Formula	Case	Method	Remark	Adsorption energy (negative if bound) [eV]
CO adsorbed on bare 4H-SiC(11-20)	coverage 0.93 per nm², intact	HSE06-D3//r2SCAN+rVV10	the same calculation in r2SCAN+rVV10 missed its lab check	-1.35
CO adsorbed on bare Ni(100)	coverage 1.04 per nm², intact	rev-vdW-DF2	the same calculation in r2SCAN+rVV10 missed its lab check	-2.06
Si$_2$Cl$_6$* on Si-terminated Mo$_3$Si(110) precovered by N(CH$_3$)$_2$* at 3.0 nm⁻²	slab area 1.35 × 10⁻¹⁴ cm² per cell	optB88-vdW//rev-vdW-DF2	the same calculation in rev-vdW-DF2 missed its lab check on clean surfaces	-0.65
HNMe2 adsorbed on fluorinated anatase TiO2(001), with 4.7 terminal F per nm²	molecular adsorbate, areal density 0.78 nm⁻²	ωB97M-V//r2SCAN+rVV10	not checked against measurements; the real surface's reconstruction is left out	-1.61
acetic acid adsorbed on fluorinated MgO(111), with 13.1 bridging F per nm²	molecular adsorbate, areal density 1.09 nm⁻²	RPBE-D3//r2SCAN+rVV10	not checked against measurements	-0.29
SiH3(NMe2) adsorbed on fluorinated rutile SnO2(110), with 4.7 terminal F and 4.7 bridging F per nm²	molecular adsorbate, areal density 0.78 nm⁻²	RPBE-D3//r2SCAN+rVV10	not checked against measurements; the gap nearly closes, so it's sensitive to the cell and method; depends on the slab's thickness; at best metastable, as a reacted form is lower in r2SCAN+rVV10	-1.10
C$_2$H$_6$ on the bare Ta-terminated θ-TaN(0001) surface	molecular adsorbate, areal density 1.12 nm⁻²	vdW-DF2	the same calculation in r2SCAN+rVV10 missed its lab check; the surface is metastable, as it has a lower form	-0.18
Al(C2H5)3 adsorbed on Al-terminated γ-TiAl(110) precovered with 8.8 CH3 per nm²	1.37 nm² cell	r2SCAN+rVV10//rev-vdW-DF2	the same calculation in rev-vdW-DF2 missed its lab check on clean surfaces; the surface itself rearranges; the layer has a lower arrangement that the search missed; the search may have missed a lower arrangement of the layer; may include a further rebuilding of the surface; the layer is metastable; the slab's lower magnetic state isn't used	-1.03